Hf3ZrSe8, isolated sheet, +0.75% in-plane biaxial strain; GGA-PBE; total energy per atom referenced to zero strain 1.084 meV per atom; average in-plane stress (tensile positive) 0.595 N/m
cinnabar-type HgSe, (0001)-plane biaxial strain: +2.25%, cell clamped out of plane; PBE+D3(BJ); total energy per atom referenced to zero strain 4.062 meV per atom; mean in-plane stress (negative in compression) 1.024 GPa
TiSnS4 (No. 164), biaxially strained by -0.8% in the (0001) plane; SevenNet-0+D3(BJ) (machine-learned potential); total energy per atom referenced to zero strain 1.275 meV per atom; mean in-plane stress (negative in compression) -1.281 GPa
Tl3SbS3 (No. 160), +2.25% [11-20] uniaxial strain, lateral dimensions fixed; r²SCAN; total energy per atom referenced to zero strain 1.235 meV per atom; uniaxial tensile stress (negative in compression) 0.571 GPa
SiGe7 (No. 215), (110)-plane biaxial strain: +2%, cell clamped out of plane; MACE-MPA-0 (machine-learned potential); total energy per atom referenced to zero strain 9.819 meV per atom; mean in-plane stress (negative in compression) 3.241 GPa
PbAl2HfO6 (No. 44), biaxially strained by -1% in the (010) plane; MACE-MPA-0 (machine-learned potential); total energy per atom referenced to zero strain 2.027 meV per atom; mean in-plane stress (negative in compression) -2.981 GPa
Hg2ZnTe3 (Imm2), -2.25% uniaxial strain along [100]; Stillinger-Weber (force field); total energy per atom referenced to zero strain 2.486 meV per atom; uniaxial tensile stress (negative in compression) -1.062 GPa
NiFe (No. 59), biaxially strained by -2% in the (001) plane; GGA-PBEsol (remark: doubtful); total energy per atom referenced to zero strain 10.15 meV per atom
NiAg2Cu4 (No. 107), biaxially strained by -3% in the (001) plane; EAM (force field); total energy per atom referenced to zero strain 4.408 meV per atom; mean in-plane stress (negative in compression) -1.983 GPa
MgCdSn2O6 (No. 146), (11-20)-plane biaxial strain: +1.5%, cell clamped out of plane; GGA-PBE (remark: doubtful); total energy per atom referenced to zero strain 4.561 meV per atom
cubic BaZrO3 (No. 221), ε_[110] = -0.8%, uniaxial; SevenNet-0 (machine-learned potential); total energy per atom referenced to zero strain 0.661 meV per atom; uniaxial tensile stress (negative in compression) -1.721 GPa
WNi (P4/mmm), -3.6% biaxial strain in the (001) plane; PET-OMat-S (machine-learned potential); total energy per atom referenced to zero strain 28.70 meV per atom; mean in-plane stress (negative in compression) -10.13 GPa
CdHgSe2 (No. 156), +2.4% [1-100] uniaxial strain, lateral dimensions fixed; PET-OMAD-S (machine-learned potential); total energy per atom referenced to zero strain 3.502 meV per atom; uniaxial tensile stress (negative in compression) 1.629 GPa
hexagonal La2O2S (P-3m1), +2.4% uniaxial strain along [0001]; MACE-MPA-0 (machine-learned potential); total energy per atom referenced to zero strain 4.431 meV per atom; uniaxial tensile stress (negative in compression) 3.004 GPa
Mo2SSe3, isolated sheet, +0.75% in-plane biaxial strain; Stillinger-Weber (force field); total energy per atom referenced to zero strain 1.400 meV per atom; average in-plane stress (tensile positive) 0.952 N/m
CsLuC2O6 (No. 15), ε_[100] = -1%, uniaxial; PET-OMat-S (machine-learned potential); total energy per atom referenced to zero strain 0.170 meV per atom; uniaxial tensile stress (negative in compression) -0.343 GPa
Mg3ZnO4 (No. 65), ε_[010] = -2.4%, uniaxial; GGA-PBE; total energy per atom referenced to zero strain 3.647 meV per atom; uniaxial tensile stress (negative in compression) -5.043 GPa
LaN3O6 (No. 160), (0001)-plane biaxial strain: -3.6%, cell clamped out of plane; MACE-MPA-0 (machine-learned potential) (remark: doubtful: it relaxed to a cell whose proportions differ from the given one's by over 8%); total energy per atom referenced to zero strain 13.43 meV per atom; mean in-plane stress (negative in compression) -4.586 GPa
Fe4Co3Ni (No. 65), +1.5% [010] uniaxial strain, lateral dimensions fixed; MEAM (force field); total energy per atom referenced to zero strain 1.840 meV per atom; uniaxial tensile stress (negative in compression) 3.334 GPa
In3AlN4 (R3m), -3% biaxial strain in the (10-10) plane; GGA-PBEsol (remark: doubtful); total energy per atom referenced to zero strain 21.58 meV per atom
SrCaAl4Si4 (No. 10), biaxially strained by -1% in the (001) plane; MACE-MPA-0 (machine-learned potential); total energy per atom referenced to zero strain 1.560 meV per atom; mean in-plane stress (negative in compression) -1.158 GPa
Ga4TeSeS2 (No. 156), +2% [1-100] uniaxial strain, lateral dimensions fixed; PET-OMAD-S+D3(BJ) (machine-learned potential); total energy per atom referenced to zero strain 2.682 meV per atom; uniaxial tensile stress (negative in compression) 1.847 GPa
LaIn6 (No. 125), ε_[100] = +3%, uniaxial; PET-OMat-S (machine-learned potential); total energy per atom referenced to zero strain 3.937 meV per atom; uniaxial tensile stress (negative in compression) 1.450 GPa
In2GaSe3, sheet, +1% uniaxial strain along a shortest lattice vector, other dimensions held; MACE-MPA-0 (machine-learned potential); total energy per atom referenced to zero strain 0.608 meV per atom; uniaxial membrane stress (negative in compression) 0.556 N/m